Simulation summary

With DFT-HSE06, we obtain for Ga3ScAl2N6 (P31m) (+1% biaxial strain in the (0001) plane) a calculated smallest direct gap of 3.870 eV.
With rev-vdW-DF2, we obtain for monoclinic CrWO6 (P21/m) a calculated smallest direct gap of 1.456 eV.
With PBE+D3(BJ), we obtain for AgO4I (I-42m) (-0.5% biaxial strain in the (001) plane) (remark: doubtful: the gap is so narrow that the bands may be crossed or inverted) a calculated smallest direct gap of 0.764 eV.
With GW (G0W0@PBE), we obtain for cubic PbRbBr3 (Pm-3m) (external pressure of 2 GPa) a calculated smallest direct gap of 1.767 eV.